Computed values

Crystal	System	Functional	Remark	Result
the reaction Rh(CH2CHCH2)3(g) + 3/4 (CH3)3CNH2(g) → Rh(s) + 45/16 CH3C(CH2)CH3(g) + 3/4 HCN(g)	-	r2SCAN+rVV10//rev-vdW-DF2	this method missed its lab check, putting depositions too far uphill	ΔE_rxn (electronic) -0.59 eV; free energy change of the reaction at 200 °C, 1 bar of each gas -2.27 eV; free energy change of the reaction at 300 °C, 1 bar of each gas -2.59 eV; free energy change of the reaction at 400 °C, 1 bar of each gas -2.91 eV
W(s) formation from WCl6(g) and 3 HCHO(g) with 3 CO(g) and 6 HCl(g) as by-products	-	rev-vdW-DF2	this method missed its lab check, putting depositions too far uphill	ΔE_rxn (electronic) 2.52 eV; free energy change of the reaction at 200 °C, 1 bar of each gas -1.36 eV; free energy change of the reaction at 300 °C, 1 bar of each gas -2.06 eV; free energy change of the reaction at 400 °C, 1 bar of each gas -2.75 eV
reaction 1/2 [Cu(iPr-amd)]2(g) → Cu(s) + 1/2 HiPr-amd(g) + 1/2 CH3CH(CH3)NC(CH3)NC(CH3)CH3(g)	HiPr-amd: N,N'-diisopropylacetamidine, iPr-amd: N,N'-diisopropylacetamidinate	rev-vdW-DF2	this method missed its lab check, putting depositions too far uphill	ΔE_rxn (electronic) -0.09 eV; free energy change of the reaction at 200 °C, 1 bar of each gas -0.66 eV; free energy change of the reaction at 300 °C, 1 bar of each gas -0.77 eV; free energy change of the reaction at 400 °C, 1 bar of each gas -0.88 eV
reaction Ni(dmap)2(g) + Si2H6(g) → Ni(s) + 2 SiH3OCH(CH2N(CH3)2)(CH3)(g)	dmap: 1-dimethylamino-2-propoxide	r2SCAN+rVV10//rev-vdW-DF2	this method missed its lab check, putting depositions too far uphill	ΔE_rxn (electronic) -2.22 eV; free energy change of the reaction at 200 °C, 1 bar of each gas -2.38 eV; free energy change of the reaction at 300 °C, 1 bar of each gas -2.42 eV; free energy change of the reaction at 400 °C, 1 bar of each gas -2.46 eV
reaction Co(iPr-dad)2(g) + 2 SiCl4(g) + 2 H2(g) → CoSi2(s) + 6 C2H4(g) + 4 HCN(g) + 8 HCl(g)	iPr-dad: 1,4-diisopropyl-1,4-diazabutadiene	optB88-vdW//rev-vdW-DF2	this method missed its lab check, putting depositions too far uphill	ΔE_rxn (electronic) 15.70 eV; free energy change of the reaction at 200 °C, 1 bar of each gas 4.53 eV; free energy change of the reaction at 300 °C, 1 bar of each gas 2.47 eV; free energy change of the reaction at 400 °C, 1 bar of each gas 0.41 eV
reaction MoO2(acac)2(g) + 3 BH3(g) → Mo(s) + 2 CH2CCHCCH(g) + 3 BH2OH(g) + 3 H2O(g)	acac: acetylacetonate	r2SCAN+rVV10//rev-vdW-DF2	this method missed its lab check, putting depositions too far uphill	ΔE_rxn (electronic) 4.66 eV; free energy change of the reaction at 200 °C, 1 bar of each gas 1.10 eV; free energy change of the reaction at 300 °C, 1 bar of each gas 0.37 eV; free energy change of the reaction at 400 °C, 1 bar of each gas -0.35 eV
reaction TaCl5(g) + H2(g) + NH3(g) → TaN(s) + 5 HCl(g)	-	rev-vdW-DF2	this method missed its lab check, putting depositions too far uphill	ΔE_rxn (electronic) 2.17 eV; free energy change of the reaction at 200 °C, 1 bar of each gas 0.73 eV; free energy change of the reaction at 300 °C, 1 bar of each gas 0.49 eV; free energy change of the reaction at 400 °C, 1 bar of each gas 0.25 eV
reaction Mo((CH3)3CN)2(N(CH3)2)2(g) + 4 Si2Cl6(g) → MoSi2(s) + 6 SiCl4(g) + 2 CH3C(CH2)CH3(g) + 2 CH3NCH2(g) + 2 H2(g) + N2(g)	-	rev-vdW-DF2	this method missed its lab check, putting depositions too far uphill	ΔE_rxn (electronic) 2.20 eV; free energy change of the reaction at 200 °C, 1 bar of each gas -3.81 eV; free energy change of the reaction at 300 °C, 1 bar of each gas -4.88 eV; free energy change of the reaction at 400 °C, 1 bar of each gas -5.94 eV
reaction RuCl2(CO)3(g) + 5/2 AlH(CH3)2(g) → RuAl(s) + 5/4 Al(CH3)2Cl(g) + 1/4 AlCl3(g) + 3 CO(g) + 5/2 CH4(g)	-	RPBE//rev-vdW-DF2	this method missed its lab check, putting depositions too far uphill	ΔE_rxn (electronic) -4.16 eV; free energy change of the reaction at 200 °C, 1 bar of each gas -5.85 eV; free energy change of the reaction at 300 °C, 1 bar of each gas -6.22 eV; free energy change of the reaction at 400 °C, 1 bar of each gas -6.58 eV
reaction 3 Mo(C6H6)2(g) + 6 SiH2I2(g) → Mo3Si(s) + 6 C6H6(g) + SiI4(g) + 4 SiI2(g) + 6 H2(g)	-	r2SCAN+rVV10//rev-vdW-DF2	this method missed its lab check, putting depositions too far uphill	ΔE_rxn (electronic) 0.49 eV
reaction 7 Al(CH3CH(CH2)CH3)3(g) + 2 Ni(CH2CHCH2)Cp(g) → Ni2Al3(s) + 2 Al(CH3CH(CH2)CH3)2(CH2CHCH2)(g) + 2 AlCp(g) + 17 CH3C(CH2)CH3(g) + 17/2 H2(g)	-	RPBE//rev-vdW-DF2	this method missed its lab check, putting depositions too far uphill	ΔE_rxn (electronic) 5.41 eV; free energy change of the reaction at 200 °C, 1 bar of each gas -11.40 eV; free energy change of the reaction at 300 °C, 1 bar of each gas -14.38 eV; free energy change of the reaction at 400 °C, 1 bar of each gas -17.38 eV
reaction Ti(CH3CH(CH3)O)4(g) + 2 SiH3CH3(g) → TiSi2(s) + 4 CH3C(CH3)O(g) + 4 H2(g) + 2 CH4(g)	-	optB88-vdW//rev-vdW-DF2	this method missed its lab check, putting depositions too far uphill	ΔE_rxn (electronic) 5.27 eV; free energy change of the reaction at 200 °C, 1 bar of each gas -0.03 eV; free energy change of the reaction at 300 °C, 1 bar of each gas -0.99 eV; free energy change of the reaction at 400 °C, 1 bar of each gas -1.95 eV
reaction Ir(acac)(CO)2(g) + B2H6(g) → Ir(s) + 3/2 C2H4(g) + 4 CO(g) + 1/2 H2(g) + 2 BH3(g)	acac: acetylacetonate	optB88-vdW//rev-vdW-DF2	this method missed its lab check, putting depositions too far uphill	ΔE_rxn (electronic) 6.62 eV; free energy change of the reaction at 200 °C, 1 bar of each gas 1.65 eV; free energy change of the reaction at 300 °C, 1 bar of each gas 0.75 eV; free energy change of the reaction at 400 °C, 1 bar of each gas -0.15 eV
reaction Ru(cymene)(chd)(g) + 43/3 O3(g) → Ru(s) + 16 CO2(g) + 11 H2O(g)	chd: 1,3-cyclohexadiene, cymene: p-cymene	rev-vdW-DF2	this method missed its lab check, putting depositions too far uphill	ΔE_rxn (electronic) -107.25 eV; free energy change of the reaction at 200 °C, 1 bar of each gas -114.62 eV; free energy change of the reaction at 300 °C, 1 bar of each gas -116.27 eV; free energy change of the reaction at 400 °C, 1 bar of each gas -117.90 eV
reaction Al(CH3CH(CH2)CH3)3(g) + 1/2 [CoCl2]2(g) → Co(s) + Al(CH3CH(CH2)CH3)Cl2(g) + 2 CH3C(CH2)CH3(g) + H2(g)	-	r2SCAN+rVV10//rev-vdW-DF2	this method missed its lab check, putting depositions too far uphill	ΔE_rxn (electronic) -0.92 eV; free energy change of the reaction at 200 °C, 1 bar of each gas -2.89 eV; free energy change of the reaction at 300 °C, 1 bar of each gas -3.23 eV; free energy change of the reaction at 400 °C, 1 bar of each gas -3.59 eV
the reaction Pt(CH3)2(CO)2(g) + 3/2 N2H4(g) → Pt(s) + 2 CO(g) + 2 H2(g) + 3/2 N2(g) + 2 CH4(g)	-	RPBE//rev-vdW-DF2	this method missed its lab check, putting depositions too far uphill	ΔE_rxn (electronic) -1.30 eV; free energy change of the reaction at 200 °C, 1 bar of each gas -4.95 eV; free energy change of the reaction at 300 °C, 1 bar of each gas -5.56 eV; free energy change of the reaction at 400 °C, 1 bar of each gas -6.18 eV